Calculated properties

Crystal & Space group & System & Functional & Remark & Result \\
\hline
B$_{4}$ScW & Pbam, orthorhombic & - & r²SCAN & - & ρ 7.61 g/cm3; energy relative to the most stable decomposition products 117 meV per atom; cohesive energy per atom 6.74 eV atom⁻¹ \\
Na2SrI4 & Cmmm & - & r2SCAN+rVV10 & - & theoretical band gap E$_{g}$ 4.39 eV \\
MgN$_{3}$Zr$_{2}$ & Pnma, orthorhombic & $\mathrm{Se_{i}}$ & r²SCAN & with one N atom pushed out of its site, with the framework broken & binding energy (BE) of one additional Se atom -5.64 eV \\
double perovskite Ca$_{2}$InO$_{6}$Ta & - & - & derived from HSE06, and from the study of self-trapping (r2SCAN, with the carrier's self-interaction removed), with any spin-orbit correction & - & theoretical separation of the self-trapped hole level from the CBM (any SOC correction included in the gap) 3.71 eV \\
Hf$_{2}$N$_{3}$Y & P$\bar{3}$m1, trigonal & dilute Fe impurity & r²SCAN & - & ΔH$_{sol}$(Fe) 1.76 eV; enthalpy of dissolution per Fe atom at saturation 1.76 eV; misfit volume of Fe -1.8 Å^3 \\
ordered Mg$_{0.4}$Cd$_{0.6}$Se & Cmc2$_{1}$, orthorhombic & - & HSE & - & theoretical smallest direct band-gap energy E$_{g}$,dir 2.41 eV; theoretical E$_{g}$ (with SOC) 2.28 eV \\
AlNaPo$_{2}$ & I4/mcm, tetragonal & - & r2SCAN+rVV10 & - & net spin moment 0.00 Bohr magnetons per atom \\
Cd$_{7}$Cu$_{16}$O$_{32}$Zn & I$\bar{4}$, tetragonal & - & r2SCAN+U & - & net spin moment 0.00 Bohr magnetons per atom \\